Simulation summary

r2SCAN+rVV10 predicts that Pb substituting for In (12-fold site) in Ca3In4Ge2 [P31m] (1 in 12) has a substitution energy of 0.42 eV. DFT-PBEsol predicts that a Pt3Ti(100) slab [I4/mmm] (3.9 Å slab) has a calculated band gap of 0.00 eV.